a-InGaZnO (In:Ga:Zn = 10:1:1), O atom (bonded to 4 In; 2.69 Å from the defect) at an O vacancy holding one H (charge -1; as H on metal; the missing O was bonded to 4 In; nearest metals In at 2.0 Å, In at 2.4 Å, Zn at 2.6 Å, In at 2.8 Å and In at 2.8 Å); DFT (r2SCAN) (remark: not checked against measurements; a learned potential made the glass; it may ionize in a larger cell; metals trap two of the electrons, and in HSE06 such forms are almost never as stable as charge +1; includes a lasting rearrangement of the glass; without the cell's charged background, about 0.2 eV higher per unit of positive charge; with the core hole its sign may differ); O 1s BE shift (initial state only) vs. mean O BE of the defect-free film: 0.29 eV; O 1s binding energy shift in the initial-state approximation, relative to the same atom without the defect: 0.19 eV